Computed values

## LiV₄O₁₀ (P1, No. 1)
r2SCAN+U results
remark: the magnetic order is undecided
net spin moment: 0.00 Bohr magnetons per atom

## MgCdPo₂ (R3m, No. 160)
DFT-r2SCAN results
net spin moment: 0.00 Bohr magnetons per atom

## trechmannite (AgAsS₂)
r2SCAN+rVV10 results
net spin moment: 0.00 Bohr magnetons per atom

## Ti₄Ge₃Si (P2₁/m, No. 11)
DFT-PBEsol results
net spin moment: 0.00 Bohr magnetons per atom

## A15 Nb₃Ga
DFT-r2SCAN results
net spin moment: 0.00 Bohr magnetons per atom

## Be₂Ge₂AsP₃ (C2, No. 5)
r2SCANh results
net spin moment: 0.00 Bohr magnetons per atom

## HoTeI (Pmmn)
r2SCAN+D4 results
remark: 4f moments left out
net spin moment: 0.00 Bohr magnetons per atom

## Rb2Ge2O5 (C2/c)
DFT-HSE06 results
net spin moment: 0.00 Bohr magnetons per atom

## NdFe2SiC (Cmcm)
DFT-r2SCAN results
remark: 4f moments left out
net spin moment: 0.00 Bohr magnetons per atom

## YTa(PO₄)₂(SO₄) (Cc, No. 9)
DFT-r2SCAN results
net spin moment: 0.00 Bohr magnetons per atom

## potassium monouranate (K₂UO₄) (I4/mmm, No. 139)
DFT-r2SCAN results
net spin moment: 0.00 Bohr magnetons per atom

## Zr3As2 (Pnma)
DFT-r2SCAN results
net spin moment: 0.00 Bohr magnetons per atom